Computed values

## InAu3Ag3 in #176, (0001)-oriented surface
DFT-r2SCAN results
work function Φ: 4.72 eV

## In2Bi2Te5 in #164, (0001)-oriented surface
rev-vdW-DF2 results
work function Φ: 5.10 eV

## ZnNb8 in #139, (301)-oriented surface
DFT-r2SCAN results
work function Φ: 4.49 eV

## La5Te7 in P-1, (2-11) surface
r2SCAN+rVV10 results
work function Φ: 3.54 eV